DFT results

[r²SCAN+D3(BJ)-ATM] LuZn12 in C2/m: density of states within about 0.4 eV of the Fermi level = 0.199 states/eV per atom
[MS-B86bl] (110) V4MnAl surface in P4/mmm, 8.4-Å-thick slab (remark: doubtful: it includes the strain energy of another functional's geometry): surface energy = 2.41 J/m2
[r²SCAN+SOC] BaCuSi in P4/nmm, (100) surface, 10.4 Å film (remark: doubtful: it includes the strain energy of another functional's geometry): surface energy = 0.73 J/m2
[PBEsol] Sc6BiSb3Te2 in C2: density of states within about 0.4 eV of the Fermi level = 0.443 states/eV per atom, energy of mixing from Sc3Sb2Te and Sc3Bi2Te in the C2/c structure = -0.064 meV/atom
[HSE06] CaGa4O7 in C2/c, As substitutional on O (site 3 of 4), substitution level 1/14: calculated widest gap near the Fermi level = 2.014 eV, calculated gap between filled and empty levels = 2.014 eV, net spin moment of the cell = 1 μB, largest spin moment on one atom = 0.402 μB
[DD-RSH-CAM] Pb3O4 in P4_2/mbc, Cr substitutional on Pb (6-fold site), substitution level 1/12 (remark: doubtful): calculated widest gap near the Fermi level = 2.349 eV; vs experiment: undoped Pb3O4 (red lead, P42/mbc): band gap = 2.25 eV
[r²SCAN+SOC] Hf3Rh2CuGaAl2 in Amm2: density of states within about 0.2 eV of the Fermi level = 0.237 states/eV per atom
[PBEsol] Zr2Pd9Zn in P4/mmm, Fe substituting for Pd (site 4 of 4), 1 in 36: density of states within about 0.4 eV of the Fermi level = 0.469 states/eV per atom, spin polarisation near the Fermi level = -15.64 %, net spin moment of the cell = 4.313 μB, largest spin moment on one atom = 3.090 μB
[vdW-DF3-opt2] Cu3Au2Sn in C2: density of states within about 0.4 eV of the Fermi level = 0.278 states/eV per atom
[HSE06] (100) Ru3Ga2Al surface in Cmmm, 6.3-Å-thick slab: calculated band gap = 0.00 eV
[MACE-MPA-0 (machine-learned potential)] La4AlGa3O12 in P-1: energy of formation = -2.99 eV/atom
[r²SCAN+D3(BJ)] Sb8Te3 in C2/m, neutral Sb self-interstitial, 33-atom supercell: density of states within about 0.4 eV of the Fermi level = 0.282 states/eV per atom
[PET-OMat-S+D3(BJ) (machine-learned potential)] orthorhombic CuGeO3 in Pmma, Sb substituting for Cu, 1 in 8 (remark: not the ground state): substitution energy = -0.86 eV
[r2SCAN] chalcopyrite-type ZnSnP2, Hf substitutional on Zn, substitution level 1/8 (remark: doubtful: the moment doesn't fit the electron count, so bands are partly filled on this k-mesh): net spin moment of the cell = 0.593 μB, largest spin moment on one atom = 0.154 μB
[BEEF-vdW] Sc4Hf4Co3IrCu4 in P-43m (remark: doubtful: it includes the strain energy of another functional's geometry): energy of formation = -0.35 eV/atom
[r2SCAN] CaPd4In2 in P42/mnm, (100) surface, 3.9 Å film: surface energy = 1.25 J/m2